DFT results

* a-InGaZnO (In:Ga:Zn = 2:1:3), Zn atom (bonded to 4 O; 3.09 Å from the defect) at an O vacancy (charge +2; the missing O was bonded to 2 In and 2 Zn; nearest metals In at 2.3 Å, In at 2.6 Å, Zn at 2.7 Å, Zn at 3.0 Å and Zn at 3.1 Å): LAK on r2SCAN geometries (remark: such values missed their lab check; a learned potential made the glass) quadrupole coupling C_Q of ⁶⁷Zn 17.0 MHz
* amorphous In-Zn oxide (In:Zn = 1:2), In atom (with a share of the trapped electrons; neighbours O at 2.09, 2.09, 2.10 and 2.20 Å; nearest metal In at 2.79 Å; 5.31 Å from the defect) at interstitial H (charge -1; as a hydroxyl; nearest metals Zn at 2.3 Å, Zn at 2.4 Å, In at 2.8 Å, Zn at 3.0 Å and In at 3.0 Å): HSE06 ΔSCF on r2SCAN geometries (remark: not checked against measurements; a learned potential made the glass; it may ionize in a larger cell; metals trap two of the electrons, and in HSE06 such forms are almost never as stable as charge +1; without the cell's charged background, about 0.2 eV higher per unit of positive charge) core-level In 3d binding-energy shift (relative to its element's mean in the defect-free film) -0.32 eV
* reaction Mo(C6H6)(CO)3* + O* → Mo(CO)3* + cyclo[CH(O)CHCHCHCHCH]* on Mo(110) precovered with 9.1 O per nm², 1.75 nm² cell: optB88-vdW//rev-vdW-DF2 (remark: the same calculation in rev-vdW-DF2 missed its lab check on clean surfaces' barriers; the path's real top is probably higher; only an estimate, as no saddle converged) activation barrier from the separately adsorbed reactants 4.30 eV
* TiSi2 (titanium disilicide) [Cmcm], bismuth dopant on a titanium site: optB86b-vdW on r2SCAN geometries (remark: not checked against measurements) solution energy (against bulk Bi and bulk Ti) 6.93 eV
* a-InGaZnO4 cooled at a rate of 3 × 10¹² K/s, Zn atom (bonded to 4 O; 3.16 Å from the defect) at an O vacancy with one H 4.4 Å away (charge +1; as H on metal; the missing O was bonded to 2 Ga and 1 Zn; the metals nearest to the vacant site are Ga at 1.8 Å, Ga at 2.0 Å, Zn at 2.7 Å, Zn at 2.9 Å and Zn at 3.2 Å): HSE06 on r2SCAN geometries (remark: such values missed their lab check; a learned potential made the glass) quadrupole coupling C_Q of ⁶⁷Zn -19.5 MHz
* reaction Al(CH3CH(CH2)CH3)2(iPr-amd)* → Al(CH3CH(CH2)CH3)(iPr-amd)* + CH3CH(CH2)CH3* on Al-terminated Ni2Al3(10-11), iPr-amd: N,N'-diisopropylacetamidinate: rev-vdW-DF2 Al-C distance in the transition state (breaking bond) 2.36 Å, magnitude of the transition state's imaginary frequency (rigid slab) 484 cm-1, net Bader charge on the adsorbate in the transition state -1.83 e, zero-point correction to the forward barrier -0.03 eV
* hydroxylated anatase TiO2(001) slab with 4.7 terminally bound OH per nm² of surface, C atom (in C8H19O3Ti; bonded to 3 H and C; one of 6 alike) of the adsorbed product of the step O-Ti(OtBu)3* + H2O → O-Ti(OH)(OtBu)2* + tBuOH (earlier: Ti(OtBu)4 binds at O-H and loses OtBu as tBuOH), coverage 0.78 per nm²: PBEsol ΔSCF on r2SCAN+rVV10 geometries (remark: not checked against measurements; the real surface's full reconstruction is left out; the product may have lower forms) core-level C 1s binding-energy shift (relative to C bonded to 3 H and C in gaseous Ti(OtBu)4) 0.03 eV
* a-InGaZnO (In:Ga:Zn = 4:1:1), O atom (bonded to 2 In and 1 Ga; 3.57 Å from the defect) at an O vacancy (charge +2; the missing O was bonded to 2 In, 1 Ga and 1 Zn; nearest metals Zn at 2.2 Å, Ga at 2.3 Å, In at 2.5 Å, In at 2.5 Å and Ga at 3.2 Å): r2SCAN meta-GGA (remark: not checked against measurements; a learned potential made the glass; includes a lasting rearrangement of the glass; without the cell's charged background, about 0.2 eV higher per unit of positive charge; with the core hole its sign may differ) initial-state O 1s binding-energy shift (relative to its element's mean in the defect-free film) -0.20 eV, initial-state O 1s binding-energy shift (relative to the same atom without the defect) -0.12 eV
* cubic strontium titanate, rhenium dopant on a strontium site, in the growth that favours it most, with chemical potentials relative to the elements of 0 eV for Re and -4.79 eV for Sr: r2SCAN with HSE06 band edges (remark: an unsure finite-size correction; not checked against measurements) formation energy with Fermi level at valence band top (charge +5) -8.69 eV
* β-Si3N4(0001) surface with 6.0 OH and 6.0 NH groups per nm², Ta atom (in C16H40N4Ta, which has no bond to the surface; bonded to 4 N) of reacted Ta(NtBu)(NEt2)3 (turned into C16H40N4Ta (with H from the slab, with no bond to the surface)), coverage 0.67 per nm²: HSE06 ΔSCF on r2SCAN+rVV10 geometries (remark: not checked against measurements; the surface is metastable, as it has a lower form; other products may be lower; less sure for a transition metal in a compound) core-level Ta 4f7/2 binding-energy shift (relative to Ta bonded to 4 N in gaseous Ta(NtBu)(NEt2)3) 1.34 eV
* monoclinic zirconia [P21/c], yttrium dopant on a zirconium site, charge 0, spin 1/2, about C1 symmetry, nucleus: Zr with 7 O at 2.06 to 2.19 Å, 2.19 Å from the atom with the most spin: HSE06 hybrid DFT (remark: a lower, rearranged state exists; the isotropic part is numerically unsure by about 3 MHz; the isotropic part lacks core polarization) isotropic ⁹¹Zr hyperfine coupling a 10.0 MHz
* hydrolysis of Si-O in Si(OH)3-OH by water with NH3 assisting, in aqueous solution, 3 further explicit waters, etchant at 1 mol/L, associative path: PBE0-D3(BJ)/SMD//B3LYP-D4 (remark: this method missed its lab check; in ωB97M-V/SMD it lies below a neighboring minimum, so is no barrier from that side) Gibbs energy of the second transition state relative to the separated reactants (H transfer, 25 °C) 47.7 kJ/mol, Gibbs energy of the third transition state relative to the separated reactants (H transfer, 25 °C) 47.6 kJ/mol